Within PBE0-1/3+SOC, Be2MgS2Se [Cc] (+1.2% strain applied along the [001] axis) is found to have a mean atomic volume of 17.8 Å³/atom.
Br6Ca2Pb [C2/m] was studied in HSE06 hybrid DFT, where its theoretical band gap E_g equals 4.31 eV.
Co2CsP2 [I4/mmm] was studied in HSE06 hybrid DFT (remark: without LO-TO splitting), where its top zone-centre optical mode equals 416 1/cm.
Sr6In2GaSi3 [C2] was studied in DFT (PBEsol), where its polycrystalline longitudinal sound velocity equals 4.216 km s⁻¹, its transverse wave speed c_T in a polycrystalline solid equals 2.543 km s⁻¹ and its elastic-constant Debye temperature T_D equals 269.1 K.
Be4O3Se [P-43m] was studied in DFT (PBEsol) (remark: doubtful), where its directionally averaged hole effective mass (harmonic mean) equals 0.744 m₀.
Ge2HfPd [P4/mmm] was studied in r2SCAN meta-GGA (remark: without LO-TO splitting), where its top zone-centre optical mode equals 206 1/cm.
Within HSE06 hybrid DFT, ScFeO3 [Amm2] (remark: not the ground state) is found to have a mean atomic volume of 12.8 Å³/atom.
CsNa2BiBr6 [R3] (-1.2% biaxial strain in the (0001) plane) was studied in WC, where its mean atomic volume equals 34.9 Å³/atom.
Within HSE06+D3(BJ), PdPtSe4 [C2/m] ((100) in-plane biaxial strain of +1.5%) is found to have a mean atomic volume of 19.0 Å³/atom.
Within PET-MAD-S 1.6 (machine-learned potential), PbGeAs2 [I-42d] (remark: doubtful: it relaxed to a cell whose proportions differ from the given one's by over 8%) is found to have a single-crystal elastic constant C11 of 97.14 GPa, a single-crystal elastic constant C12 of 54.52 GPa, a single-crystal elastic constant C13 of 33.48 GPa, a single-crystal elastic constant C33 of 37.88 GPa and a single-crystal elastic constant C44 of 12.89 GPa.
K2NaBi [P63/mmc] was studied in HSE06 hybrid DFT, where its E_form equals -0.46 eV/atom.
Mg6O7Zn [I4/mmm] was studied in DFT (PBEsol), where its theoretical direct gap E_g,dir equals 3.700 eV.